At the B3LYP-D4/C-PCM with no outer waters level, [Zn(C$_{2}$H$_{4}$NO$_{2}$)(H$_{2}$O)$_{4}$]+ in water (octahedral, singlet, ligand bound by 1 O on N and 1 carbonyl O, protonated at amide N; ligand, in any protonation state: acetohydroxamate) shows a bond length from Zn to the ligand's O on N of 2.039 Å, a bond length from Zn to the ligand's carbonyl O of 2.094 Å, a shortest bond length from Zn to water of 2.134 Å and a longest bond length from Zn to water of 2.199 Å.